Au$_{2}$CuZn$_{6}$ (No. 12)
functional: r2SCAN
elastic constant C$_{46}$: -3.9 GPa

alpha-vanadium pentoxide (No. 59)
functional: r²SCAN+rVV10
elastic constant C$_{11}$: 270 GPa
elastic constant C$_{12}$: 131 GPa
elastic constant C$_{13}$: 41.6 GPa
elastic constant C$_{22}$: 221 GPa
elastic constant C$_{23}$: 56.8 GPa
elastic constant C$_{33}$: 48.5 GPa

PdC$_{10}$N$_{2}$H$_{8}$Br$_{2}$Cl$_{2}$ (No. 2)
functional: r²SCAN+rVV10
elastic constant C$_{44}$: 10.4 GPa
elastic constant C$_{55}$: 13.2 GPa
elastic constant C$_{66}$: 10.3 GPa
elastic constant C$_{14}$: 4.4 GPa
elastic constant C$_{15}$: -8.5 GPa
elastic constant C$_{16}$: -1.1 GPa

CaF$_{5}$Ti (No. 15)
functional: r²SCAN+U
elastic constant C$_{46}$: -9.3 GPa